DFT results

Compound & Case & Theory & Remark & Result \\
\hline
Pca2_1 ZrO2 (110) slab in vacuum (8 cation layers) & polar axis ∥ c, double-sided NH3 adsorption at 3 per 37 Å² per face & r²SCAN+rVV10 & not checked against measurements & percent change in the distance between cation planes 1 and 2 with respect to the bulk (counting inward from each surface and averaging the two) -6.1 %; percent change in the distance between cation planes 2 and 3 with respect to the bulk (counting inward from each surface and averaging the two) 2.2 %; percent change in the distance between cation planes 3 and 4 with respect to the bulk (counting inward from each surface and averaging the two) -1.6 %; percent change in the distance between cation planes 4 and 5 with respect to the bulk (counting inward from each surface and averaging the two) 0.9 % \\
freestanding Hf0.5Zr0.5O2 membrane with (112) faces and 8 cation layers, derived from the tetragonal P42/nmc polymorph & indices defined for lattice constants 3.6, 3.6, 5.2 Å, hafnium and zirconium occupying alternate planes, double-sided adsorption with 2 H2O per side in a 37 Å² cell & r²SCAN+rVV10 & not checked against measurements; it may have no barrier to the lower form; only metastable & percent change in the distance between cation planes 1 and 2 with respect to the bulk (counting inward from each surface and averaging the two) -8.6 %; percent change in the distance between cation planes 2 and 3 with respect to the bulk (counting inward from each surface and averaging the two) 3.6 %; percent change in the distance between cation planes 3 and 4 with respect to the bulk (counting inward from each surface and averaging the two) 1.0 %; percent change in the distance between cation planes 4 and 5 with respect to the bulk (counting inward from each surface and averaging the two) -2.9 % \\
Pca2_1 HfO2 (011) slab in vacuum (5 cation layers) & c as the polar axis, unpassivated & r²SCAN+rVV10 & this method missed its lab check & cation interlayer relaxation Δd_1,2 vs. bulk (counted from the P+ surface) -22.5 %; cation interlayer relaxation Δd_2,3 vs. bulk (counted from the P+ surface) 10.2 %; cation interlayer relaxation Δd_3,4 vs. bulk (counted from the P+ surface) 5.2 %; cation interlayer relaxation Δd_4,5 vs. bulk (counted from the P+ surface) -13.6 % \\